We ran r²SCAN on LuInS₂ (R3̄m) and found that its density is 5.98 g/cm³, its energy above competing phases is 52 meV/atom and its cohesive energy is 4.74 eV/atom.
When Ba₃MgTe₂S₃ (P2₁) is calculated with AMSET without the carriers' screening of phonons (r2SCAN's bands fitted to HSE06's, with spin-orbit coupling), the mobility of electrons at 600 K by AMSET is 5 cm²/(V s), the peak power factor with electrons at 600 K by AMSET is 7.4 μW/(cm K²), the Seebeck coefficient with 10¹⁹ electrons per cm³ at 600 K by AMSET is -449 μV/K, the peak figure of merit with electrons at 600 K for an assumed lattice is 0.33, the mobility of electrons at 600 K by AMSET along the second-best axis is 2 cm²/(V s) and the rate at which polar phonons scatter electrons in the pure crystal at 600 K is 566.4 per ps.
When CsGa₆Sb₇ (P2₁) is calculated with HSE06, the calculated least direct gap is 1.14 eV.
When SrTa₄O₈ (Cm) is calculated with r2SCAN, from the optical spectrum, the plasma energy of the free electrons is 2.00 eV.
When ZnSnTe₂ (R3m) (temperature: 600, bands: hse06, carriers: holes, doping: 19) is calculated with r2SCAN's bands fitted to HSE06's (with spin-orbit coupling), the band gap of the bands used, in HSE06 with spin-orbit coupling is 0.70 eV.
We ran r²SCAN on Ti₂B₂N (R3̄m) and found that its energy of formation is -1.38 eV per atom.
When hexagonal neodymium(III) hydroxide is calculated with r²SCAN, the volume is 9.6 Å³ per atom.
When Sc₆OsCu₅ (Immm) is calculated with r²SCAN, the energy of formation is -0.32 eV per atom.
When BaCdSiS₄ (Ama2) is calculated with r2SCAN+rVV10, the static permittivity is 8.6.
We ran HSE06 on ZrAuGa (F4̄3m) and found that its calculated least direct gap is 1.01 eV.
We ran r²SCAN on Tc (technetium) (P6₃/mmc) and found that its volume is 14.2 Å³ per atom.
When Ba₄BiNSe(1 0 1) (I4mm) is calculated with r²SCAN (remark: may be polar), the surface energy is 0.46 J/m².
We ran r²SCAN on CuInP₄ (F222) and found that its volume is 19.5 Å³ per atom.
When NbO(PO₄) (niobyl phosphate) (Pna2₁) is calculated with r²SCAN, the largest longitudinal piezoelectric stress coefficient is 3.75 C/m², the largest longitudinal piezoelectric strain coefficient is 24.2 pC/N, the largest longitudinal piezoelectric voltage coefficient is 20.9 mV m/N, the largest piezoelectric shear coefficient is 31.7 pC/N, the hydrostatic piezoelectric coefficient is 5.3 pC/N and the largest coupling of a longitudinal thickness vibration is 6.6 %.
When Fe₂Al₃Te₂ (P2/m) (double counting: fixed, bands: r2scan, kelvin: 600, wavelength: 5000) is calculated with r2SCAN+DMFT at 600 K with no U on the anions and a fixed double counting, paramagnetic, from the conductivity under 0.5 eV, the plasma energy of the conductivity under 0.5 eV by DMFT is 2.36 eV.
When TmOI (thulium oxyiodide) (P4/nmm) (temperature: 300) is calculated with r2SCAN+D4, the lattice thermal conductivity in r2SCAN with dispersion forces at 300 K in the best direction is 7.9 W/(m K), the mean lattice thermal conductivity with one isotope of each element at 300 K by the Boltzmann equation in r2SCAN is 5.43 W/(m K), the share of the heat-carrying phonons' scattering that is by four-phonon collisions at 300 K by the Boltzmann equation in r2SCAN is 11.0 %, the free path beyond which half of the heat is carried at 300 K by the Boltzmann equation in r2SCAN is 11.4 nm, the lattice thermal conductivity along a at 300 K by the Boltzmann equation in r2SCAN is 7.86 W/(m K) and the lattice thermal conductivity along b at 300 K by the Boltzmann equation in r2SCAN is 7.86 W/(m K).
When the (210) surface of SnSe (P213) is calculated with r²SCAN, the surface energy is 0.21 J/m².
We ran r²SCAN on Zn₅Ga₁₆O₂N₁₈(1 0 0) (Cm) and found that its surface energy is 0.64 J/m².
When LiGaGe₂Si₅As₂ (P3m1) is calculated with HSE06, the calculated band gap is 0.11 eV.
When LiNiPdSb(1 1 3) (P4/nmm) (non-spin-polarized) is calculated with r²SCAN, the surface energy is 0.94 J/m².
When willemite-II silicon nitride (I4̄3d) is calculated with r²SCAN, the energy of formation is -1.18 eV per atom. As measured, Si3N4 (phase not stated) has a formation enthalpy of -787.8 kJ/mol (298.15 K).
When CuSF (P-1) is calculated with r²SCAN, the ratio of the second-greatest to the greatest of the three principal plasma energies is 0.62, the share of sunlight that a flat surface absorbs is 60 %, the transmittance of daylight through a film 10 nm thick is 77 %, the plasmonic quality −ε1/ε2 at 633 nm is 0.38, the reflectance at 633 nm is 35 % and the contrast of the reflectance between polarisations at 633 nm is 17 points.
When Ti4Ta2O13 (C2/c) is calculated with r2SCANh (remark: without LO-TO splitting), the top optical phonon is 973 cm⁻¹.
We ran r2SCAN+rVV10, an upper bound on K₃CuIn₄Se₈ (P2₁) and found that its depth of the polar well is 11.7 meV per atom and its barrier to reversing the polarisation is 11.7 meV per atom.